DFT results

formula; symmetry; functional; bulk modulus [GPa]
HfNi₄Li; F-43m; PBEsol; 170
Pd₉Ni₂S; P4/mmm; MACE-MPA-0 (machine-learned potential); 145
WV₃O₈; Immm; PET-OMat-S (machine-learned potential); 198
AgCu₂PS₄; I-42m; WC; 84